Calculated properties

Q: What does SCAN give for In3NPAs (P3m1)?
A: The formation energy is -0.06 eV/atom.

Q: What does PBEsol+D3(BJ) give for HgZnTe2 (C2/m)?
A: The formation energy is -0.02 eV/atom.

Q: What does MACE-MPA-0 (machine-learned potential) give for Cu2CdMnCl6 (No. 146) (remark: doubtful: it relaxed to a cell whose proportions differ from the given one's by over 8%)?
A: The formation energy is -0.94 eV/atom.

Task: estimate the r2SCAN+D3(BJ)-ATM result for Ru2Cl3Br3 (No. 6) (remark: doubtful: it includes the strain energy of another functional's geometry).
Answer: formation energy -0.71 eV/atom

Q: What does SevenNet-0 (machine-learned potential) give for Pb2TiZrO6 (No. 123)?
A: The formation energy is -2.36 eV/atom.

Q: What does MACE-MPA-0 (machine-learned potential) give for SbNbO4 (No. 115)?
A: The formation energy is -1.99 eV/atom.

Q: What does PBE+U give for LiMn2Ge3O9 (No. 2)?
A: The formation energy is -2.12 eV/atom.

Task: estimate the vdW-DF-C09 result for Pt3Ni3Sn2 (No. 115).
Answer: formation energy -0.29 eV/atom